Computed values

| Compound | Space group | Method | Mean electron mass [electron masses] |
|---|---|---|---|
| SnZnS2 | R3m | DFT (LDA) | 0.40 |